First-principles data

| crystal | system | functional | remark | result |
|---|---|---|---|---|
| bare Ru(0001) | reaction Ru(cymene)(chd) → Ru(cymene)* + chd* (Ru(cymene)(chd) = (1,3-cyclohexadiene)(p-cymene)ruthenium), 1.01 nm² cell | r2SCAN+rVV10 | not checked against measurements | reaction energy (from the separated reactants to the adsorbed products, with the surface annealed) -4.32 eV |
| CHC(C)O* + O* → CC(C)O* + OH* on Mo(111) | - | optB88-vdW//rev-vdW-DF2 | not checked against measurements | reaction energy (each species adsorbed separately) 0.99 eV |